r2SCAN+rVV10//rev-vdW-DF2 gives the elementary step Ru(CH₂CHCHCH₂)(CO)₃* + * → Ru(CO)₃* + CH₂CHCHCH₂* on Ru(0001) (remark: the same calculation in rev-vdW-DF2 missed its lab check; a ligand is bound by another atom than usual) an activation barrier relative to the adsorbed reactant of 0.38 eV.
r2SCAN+rVV10//rev-vdW-DF2 gives the reaction SiHCl3* → SiHCl2* + Cl* on Si-terminated tetragonal MoSi2(112) precovered with 5.6 I per nm² (1.24 nm² cell) (remark: the same calculation in rev-vdW-DF2 missed its lab check on clean surfaces' barriers; the surface itself rearranges; the barrier may be too high, as the path starts above the reactants' lowest state; the layer rearranges into a higher form than its reference, and a lower one may exist; the search may have missed a lower arrangement of the layer) an activation barrier relative to the adsorbed reactant of 2.08 eV.
rev-vdW-DF2 predicts that the elementary step HCOOH* → HCO* + OH* on Mo(321) at an Cl precoverage of 7.2 nm⁻² (slab area 1.11 × 10⁻¹⁴ cm² per cell) (remark: this method missed its lab check on clean surfaces' barriers; the layer rearranges into a higher form than its reference, and a lower one may exist) has an activation barrier relative to the adsorbed reactant of 0.44 eV.
rev-vdW-DF2 predicts that the dissociation of adsorbed RuH₂(PF₃) into adsorbed RuH(PF₃) and H on the Al/Ru-terminated RuAl(110) surface (remark: this method missed its lab check; a ligand is bound by another atom than usual) has an activation barrier relative to the adsorbed reactant of 0.12 eV.